Calculated properties

PbGe₂SiO₈ (Imm2, #44), at 4 GPa by rev-vdW-DF2 => theoretical minimum vertical band gap 1.333 eV
ScInN₂ (P4/mmm, #123) by RPBE+SOC (remark: doubtful: the gap is so narrow that the bands may be inverted) => directional harmonic mean hole mass ⟨1/m_h*⟩⁻¹ 0.544 m_e
Nb2MnSi6 (C222), +3% biaxial strain in the (001) plane by PBEsol => V/N 14.2 A^3/atom
BaSrHfNbO₆ (F4̄3m, #216) by r2SCAN => V/N 13.8 A^3/atom
Cs₂AgSbI₆ (cesium silver antimony iodide) (P4/mmm, #123), +2.4% biaxial strain in the (100) plane by WC => average in-plane stress (tensile positive) 0.823 GPa
Sr2PbHf3O9 (P4/mmm) by LDA (remark: doubtful: it includes the strain energy of another functional's geometry) => formation energy per atom -3.42 eV per atom
HfSnTe₄, two-dimensional crystal by r2SCAN => wavenumber of the lowest-lying optical phonon at the Brillouin zone centre (negative if imaginary) 23.96 cm⁻¹
WHfO4 (Cmmm) by r2SCAN (remark: doubtful: it includes the strain energy of another functional's geometry) => formation energy per atom -2.74 eV per atom
Ge₄S₃Se, two-dimensional crystal, on the lattice of Sn4S3Se by r²SCAN+rVV10 => E_vac − E_CBM 3.97 eV
Hf₃Zr₂S₁₀ (C2/m, #12) by PBE (remark: doubtful) => effective mass of electrons 0.58 m_e
NaLiBi₂O₆ (R3, #146) by MACE-MPA-0 (machine-learned potential) => G_H 49.55 GPa, isotropic Young's modulus in the Voigt–Reuss–Hill (VRH) scheme 125.0 GPa, C11 149.1 GPa, C12 53.03 GPa, C13 58.70 GPa, C33 146.2 GPa
CoNiSi₄ (R3̄m, #166) by LAK => D(E) averaged from about 0.2 eV below to about 0.2 eV above E_F 0.167 states/eV per atom
LuYOsMg (F4̄3m, #216) by PBEsol => D(E) averaged from about 0.2 eV below to about 0.2 eV above E_F 0.593 states/eV per atom, average band velocity magnitude at E_F 4.616 10⁵ m/s, G_H 31.32 GPa, isotropic Young's modulus in the Voigt–Reuss–Hill (VRH) scheme 84.74 GPa, C11 135.1 GPa, C12 76.35 GPa
BSb (boron antimonide) (P3m1, #156) by HSE06 => theoretical band gap 0.00 eV
Sn₃GeSi₂N₈ (Pm, #6), at 4 GPa by HSE06@PBE => theoretical band gap 2.64 eV
Ti₂Ta₂Ru₅Al (Amm2, #38), -1% uniaxial strain along [001] by r2SCAN (remark: doubtful) => D(E) averaged from about 0.2 eV below to about 0.2 eV above E_F 0.286 states/eV per atom